First-principles data

According to DFT (PBEsol), the (001) NaCl-type PuSb surface (film 6.1 angstroms in thickness) has a density of states within about 0.2 eV of the Fermi level of 5.055 states/eV per atom, a spin polarisation near the Fermi level of 96.62 % and a largest spin moment on one atom of 4.949 μB.

According to r2SCAN+SOC, the (110) tetragonal In₅TiZr₄ surface [P4/mmm] (film 4.4 angstroms in thickness) has a density of states within about 0.2 eV of the Fermi level of 2.074 states/eV per atom.

At the BEEF-vdW level, the (100) tetragonal Zn₄LaMg₂ surface [I4/mmm] (film 10.4 angstroms in thickness) (remark: doubtful) shows a density of states within about 0.2 eV of the Fermi level of 0.516 states/eV per atom.

At the optB88-vdW level, a slab model of the (0001) surface of Co₃V (≈14 Å thick, Co → Ni substitution at the outermost Co sites) shows a density of states within about 0.2 eV of the Fermi level of 0.917 states/eV per atom.

At the DFT-LDA level, the (10-10) hexagonal InSc₂N surface [P6₃/mmc] (film 11.2 angstroms in thickness) shows a density of states within about 0.2 eV of the Fermi level of 0.623 states/eV per atom.

According to HSE06 hybrid DFT, the (110) tetragonal MoGeSi surface [P4/mmm] (film 4.6 angstroms in thickness) has a density of states within about 0.2 eV of the Fermi level of 0.403 states/eV per atom.

At the rVV10 level, a 2D sheet of monoclinic Hf₅Se₆Te₄ [Cm] (thickness of 2 layers) shows a density of states within about 0.2 eV of the Fermi level of 0.144 states/eV per atom.

According to DFT (PBEsol), the (11-20) rhombohedral CuAu₃Mg₄ surface [R-3m] (film 11.4 angstroms in thickness) has a density of states within about 0.2 eV of the Fermi level of 0.343 states/eV per atom.

According to DFT (PBEsol), the (100) monoclinic Sn₂Au₃Pd₂ surface [C2/m] (film 4.6 angstroms in thickness) has a density of states within about 0.2 eV of the Fermi level of 0.550 states/eV per atom.

According to SOGGA, the (101) tetragonal SnAu₂Sr₃ surface [P4/mmm] (film 10.8 angstroms in thickness) has a density of states within about 0.2 eV of the Fermi level of 0.538 states/eV per atom.

According to r2SCAN meta-GGA, the (100) tetragonal ThAsS surface [P4/nmm] (film 6.0 angstroms in thickness) has a density of states within about 0.2 eV of the Fermi level of 0.355 states/eV per atom.

At the HSE06 hybrid DFT level, the (10-10) trigonal Ag₃Pd₂Mg₄ surface [P-3m1] (film 3.9 angstroms in thickness) (remark: doubtful) shows a density of states within about 0.2 eV of the Fermi level of 0.249 states/eV per atom.